Task: estimate the r2SCAN+rVV10 result for triclinic C₃₄H₂₈Cl₄Cu₂N₂O₈ in P1̄.
Answer: DOS effective mass m_d* of the conduction band 17 mₑ, conduction-band effective DOS at 300 K 1.8e+21 per cm³, E(next same-spin CB) − E(lowest CB) 0.83 eV, effective mass of a hole (m*_h) 3.4 mₑ, m_dh* 7.7 mₑ and N_v at 300 K 5.4e+20 per cm³

Q: What does r²SCAN give for Hf3Rh in P4/mmm?
A: The ε′(633 nm) is -1.1 and the ε″(633 nm) is 23.

Task: estimate the r2SCAN+rVV10 result for monoclinic As1 Si2 Te3 Y6 in C2/m.
Answer: mean atomic volume 27.0 Å³/atom

Q: What does r2SCAN+rVV10 give for monoclinic P2 Se1 Zr1 in Pm?
A: The reflectance dip wavelength is 480 nm and the reflectivity at the dip is 38 %.

Q: What does r²SCAN give for TaCrRh6 in P4/mmm?
A: The n(Ta 5d) per atom summed over filled states is 3.7, the occupied Ta 5d band center relative to the Fermi level is -3.33 eV, the n(Cr 3d) per atom summed over filled states is 4.9, the occupied Cr 3d band center relative to the Fermi level is -2.15 eV, the n(Rh 4d) per atom summed over filled states is 8.2 and the occupied Rh 4d band center relative to the Fermi level is -3.00 eV.

Q: What does r²SCAN give for rhombohedral Nb3 O6 Zr1 in R3̄?
A: The n(Zr 4d) per atom summed over filled states is 1.8, the DOS-weighted average of E − E_VBM over occupied Zr 4d states is -5.88 eV, the n(Nb 4d) per atom summed over filled states is 3.3, the DOS-weighted average of E − E_VBM over occupied Nb 4d states is -2.89 eV, the n(O 2p) per atom summed over filled states is 4.9 and the DOS-weighted average of E − E_VBM over occupied O 2p states is -5.07 eV.

Q: What does r2SCAN+U give for Ag2Ni2F7 in Fd-3m?
A: The formation energy is -1.84 eV atom⁻¹.

Q: What does r2SCAN+rVV10 give for hexagonal Ag1 La3 Si1 Te7 in P6₃?
A: The formation energy is -1.26 eV atom⁻¹.

Q: What does r²SCAN give for trigonal Ce2 N2 S1 in P3̄m1?
A: The effective mass of conduction electrons within the a–b plane is 7.6 mₑ and the conduction-band effective mass along c is 4.9 mₑ.

Task: estimate the r²SCAN result for tetragonal As2 Ba1 Cr2 in I4/mmm.
Answer: n(As 4p) per atom summed over filled states 4.2 and occupied As 4p band center relative to the Fermi level -2.99 eV

Q: What does r2SCAN+rVV10 shifted to the HSE06 gap give for orthorhombic Ba2 Cr1 S4 in Pnma?
A: The n_a(589 nm) is 2.96, the index of refraction along b at a wavelength of 589 nm is 2.41 and the real part of the refractive index for E ∥ c at 589 nm is 2.70.

Task: estimate the r²SCAN result for orthorhombic Mg3 Ni2 Sn3 in Cmcm.
Answer: lightness in the CIE L*a*b* color space 79, CIELAB a* -1, CIE 1976 b* coordinate -2 and C*_ab 2